Simulation summary

gaseous TiH(NHMe)3, name: hydridotris(methylamido)titanium by ωB97M-V//ωB97X-D3(BJ) => titanium 3d content of the orbital containing the added electron in the relaxed negative ion 92 %, excess-electron orbital RMS radius (optimised anion) 1.1 Å
gaseous TiCl2(OH)2, name: dichlorodihydroxotitanium by ωB97M-V//ωB97X-D3(BJ) => titanium 3d content of the orbital containing the added electron in the relaxed negative ion 76 %, chlorine 3p content of the orbital containing the added electron in the relaxed negative ion 12 %, fraction of the excess-electron orbital not spanned by the occupied free-atom shells at the anion equilibrium geometry 9 %, excess-electron orbital RMS radius (optimised anion) 1.3 Å
gaseous TiCl3(NHMe), name: trichloro(methylamido)titanium by ωB97M-V//ωB97X-D3(BJ) => titanium 3d content of the orbital containing the added electron in the relaxed negative ion 78 %, chlorine 3p content of the orbital containing the added electron in the relaxed negative ion 12 %, fraction of the excess-electron orbital not spanned by the occupied free-atom shells at the anion equilibrium geometry 8 %, excess-electron orbital RMS radius (optimised anion) 1.3 Å
gaseous TiCl2I, name: dichloroiodotitanium by ωB97M-V//ωB97X-D3(BJ) => titanium 3d content of the orbital containing the added electron in the relaxed negative ion 84 %, iodine 5p content of the orbital containing the added electron in the relaxed negative ion 7 %, fraction of the excess-electron orbital not spanned by the occupied free-atom shells at the anion equilibrium geometry 6 %, excess-electron orbital RMS radius (optimised anion) 1.3 Å
gaseous TiCl3(NMe2), name: trichloro(dimethylamido)titanium by ωB97M-V//ωB97X-D3(BJ) => titanium 3d content of the orbital containing the added electron in the relaxed negative ion 79 %, chlorine 3p content of the orbital containing the added electron in the relaxed negative ion 12 %, fraction of the excess-electron orbital not spanned by the occupied free-atom shells at the anion equilibrium geometry 8 %, excess-electron orbital RMS radius (optimised anion) 1.3 Å
gaseous TiHCl, name: chlorohydridotitanium by ωB97M-V//ωB97X-D3(BJ) (remark: a ground state's spin is unsure) => titanium 3d content of the orbital containing the added electron in the relaxed negative ion 87 %, fraction of the excess-electron orbital not spanned by the occupied free-atom shells at the anion equilibrium geometry 7 %, excess-electron orbital RMS radius (optimised anion) 1.3 Å
gaseous Ti(NMe2)4, name: tetrakis(dimethylamido)titanium (TDMAT) by ωB97M-V//ωB97X-D3(BJ) => titanium 3d content of the orbital containing the added electron in the relaxed negative ion 93 %, excess-electron orbital RMS radius (optimised anion) 1.1 Å
gaseous TiMeF3, name: trifluoro(methyl)titanium by ωB97M-V//ωB97X-D3(BJ) => titanium 3d content of the orbital containing the added electron in the relaxed negative ion 79 %, fluorine 2p content of the orbital containing the added electron in the relaxed negative ion 9 %, fraction of the excess-electron orbital not spanned by the occupied free-atom shells at the anion equilibrium geometry 9 %, excess-electron orbital RMS radius (optimised anion) 1.1 Å
gaseous TiCl3(OPh), name: trichloro(phenoxo)titanium by ωB97M-V//ωB97X-D3(BJ) => titanium 3d content of the orbital containing the added electron in the relaxed negative ion 73 %, chlorine 3p content of the orbital containing the added electron in the relaxed negative ion 15 %, fraction of the excess-electron orbital not spanned by the occupied free-atom shells at the anion equilibrium geometry 9 %, excess-electron orbital RMS radius (optimised anion) 1.3 Å
gaseous TiCpH, name: (cyclopentadienyl)hydridotitanium by ωB97M-V//ωB97X-D3(BJ) (remark: a ground state's spin is unsure; more diffuse functions might bind the anion more) => titanium 3d content of the orbital containing the added electron in the relaxed negative ion 88 %, carbon 2p content of the orbital containing the added electron in the relaxed negative ion 11 %, excess-electron orbital RMS radius (optimised anion) 1.4 Å
gaseous TiCl3(OiPr), name: trichloro(isopropoxo)titanium by ωB97M-V//ωB97X-D3(BJ) => titanium 3d content of the orbital containing the added electron in the relaxed negative ion 73 %, chlorine 3p content of the orbital containing the added electron in the relaxed negative ion 15 %, fraction of the excess-electron orbital not spanned by the occupied free-atom shells at the anion equilibrium geometry 9 %, excess-electron orbital RMS radius (optimised anion) 1.3 Å